First-principles data

We ran rev-vdW-DF2 on Sc5Si3(1 0 1) surface [I4/mcm] (thickness t = 11.9 Å) and found that its work function is 3.54 eV.